{"compound": "monoclinic MnNb3O6", "space_group": "C2/m, no. 12", "method": "r²SCAN+U", "Mn 3d orbital occupancy per atom": 5.2, "occupied Mn 3d band centre relative to the VBM [eV]": -5.06, "Nb 4d orbital occupancy per atom": 3.1, "occupied Nb 4d band centre relative to the VBM [eV]": -5.11, "O 2p orbital occupancy per atom": 4.9, "occupied O 2p band centre relative to the VBM [eV]": -6.23}
{"compound": "orthorhombic Cs2PdTeS", "space_group": "Imm2, no. 44", "method": "r²SCAN+rVV10", "Te 5p orbital occupancy per atom": 4.7, "occupied Te 5p band centre relative to the VBM [eV]": -2.01, "S 3p orbital occupancy per atom": 5.0, "occupied S 3p band centre relative to the VBM [eV]": -2.15}
{"compound": "C24H32N2O4", "space_group": "P-1", "method": "r²SCAN+rVV10", "N 2p orbital occupancy per atom": 3.0, "occupied N 2p band centre relative to the VBM [eV]": -5.36}
{"compound": "tetragonal LaRu2Sn2B", "space_group": "P4/mmm, no. 123", "method": "r²SCAN", "Sn 5s orbital occupancy per atom": 1.2, "occupied Sn 5s band centre relative to EF [eV]": -8.40, "Sn 5p orbital occupancy per atom": 2.5, "occupied Sn 5p band centre relative to EF [eV]": -3.51, "B 2p orbital occupancy per atom": 2.2, "occupied B 2p band centre relative to EF [eV]": -4.12}